With r²SCAN+rVV10//rev-vdW-DF2, we obtain for the elementary step IrCl(CO)₃* + Si* ⟶ Ir(CO)₃* + SiCl* on Si-precovered Ir(111) at 7.8 Si per nm² (slab cell with a surface area of 1.03 nm²) (remark: the same calculation in rev-vdW-DF2 missed its lab check on clean surfaces' barriers; the barrier may be far too high, as the path may not begin at the reactant's lowest pose; only an estimate, as no saddle converged) a TS energy shift, covered minus clean surface, gas-referenced of 1.93 eV. With RPBE//rev-vdW-DF2, we obtain for the H₂O* → OH* + H* step on ruthenium(0001) carrying 3.1 preadsorbed N,N'-dimethylacetamidinate (Me-amd) ligands per nm² (1.59 nm² cell, Me-amd: N,N'-dimethylacetamidinate) (remark: the clean surface's cell may differ in width) a TS energy shift, covered minus clean surface, gas-referenced of -0.10 eV. With rev-vdW-DF2, we obtain for the dissociation of adsorbed CH₃CH₂I into adsorbed C₂H₅ and I on Mo(110) with 2.3 preadsorbed Cp ligands per nm² (slab cell with a surface area of 1.75 nm²) (remark: this method missed its lab check on clean surfaces' barriers; the clean surface's cell may differ in width) a TS energy shift, covered minus clean surface, gas-referenced of 0.11 eV. With r²SCAN+rVV10//rev-vdW-DF2, we obtain for the reaction Rh(EtCp)(chd)* → Rh(cyclo[CH2CHCHCHCHCH])(EtCp)* + H* on Rh(211) precovered with 7.3 CO per nm² (1.78 nm² cell, chd: 1,3-cyclohexadiene) (remark: the same calculation in rev-vdW-DF2 missed its lab check on clean surfaces' barriers; the barrier may be far too high, as the path may not begin at the reactant's lowest pose; the barrier may be too low, as DFT didn't follow the whole path; the slab's lower magnetic state isn't used; it binds differently on the clean surface) a TS energy shift, covered minus clean surface, gas-referenced of 2.16 eV.